First-principles data

At the DFT-PBE level, the (110) surface plane of rock-salt barium monotelluride [Fm$\bar{3}$m, cubic] (22.6 Å slab) shows an average nearest-neighbor distance ⟨d$_{NN}$⟩ of 3.482 Å, a slab thickness d between the centres of the outermost atoms of 20.03 Å and a minimum interatomic distance of 3.395 Å.
According to PBE+D3(BJ), a sheet of Tl2O [R-3m] (2 layers) (remark: doubtful) has a distance between the outermost atomic planes of 9.347 Å and an average interlayer distance d of 6.304 Å.
At the hybrid DFT (HSE06) level, a sheet of rhombohedral SbI3 [R-3] (1 layer) shows an electron affinity χ of 3.78 eV.
At the DFT (LDA) level, the (100) surface of In3AsSb2 [I-4m2] (6.8 Å film) shows an E$_{vac}$ − E$_{VBM}$ of 4.81 eV.